Within r2SCAN meta-GGA, a neutral O vacancy (site 2 of 5) in LiUBO5 (space group P21/c) (32-atom cell, from the pure elements) (remark: doubtful: it includes the strain energy of another functional's geometry) is found to have an E$_f$ of 4.15 eV.
A neutral scandium-on-indium antisite defect (site 2 of 2) in scandium indium aluminum nitride Sc$_5$In$_2$AlN$_8$ (space group P2/m, #10) (32-atom cell, from the pure elements) was studied in r2SCAN meta-GGA, where its E$_f$ equals -4.56 eV.